bare Cu(111), ordered monolayer of the thiol C10H5F17S (R-SH → RS* + ½ H2, R = 1H,1H,2H,2H-perfluorodecyl), 3.04 molecules per nm², 1 per cell by r2SCAN+rVV10 on rev-vdW-DF2 geometries (remark: not checked against measurements) => work function of the surface without the monolayer 4.94 eV